Simulation summary

La₄Mn₃FeSi₄ [Pmm2, No. 25], -3% biaxial strain in the (001) plane | DFT-PBEsol | net magnetic moment μ 0.5 Bohr magnetons per atom
MgCl2 [P42/mnm], +2% biaxial strain in the (001) plane | DFT-PBE | out-of-plane strain normal to (001) -1.375 %
ordered ScIn₀.₅Ga₀.₅S₃ [R3, No. 146] | HSEsol | computed min. direct gap 2.018 eV
MnBi₂Se₂Te₂ [R3m, No. 160], +1% biaxial strain in the (0001) plane | DFT (LDA) | largest on-site spin moment 4.642 Bohr magnetons